DFT results

A surface Hf atom (bonded to 6 O, and to O of the adsorbate; 3.2 Å below the adsorbate-free surface's top heavy atom) beside intact adsorbed iPrOH on amorphous HfO2 surface at a coverage of 6.7 OH per nm² (surface coverage 0.84 nm⁻²) was studied in HSE06 ΔSCF on r²SCAN+rVV10 geometries (remark: its lab check passed, but had no case like this; one small patch, and a learned potential made the glass; less sure for a transition metal in a compound), where its core-level Hf 4f7/2 binding-energy shift (relative to the substrate's own line) equals 0.30 eV.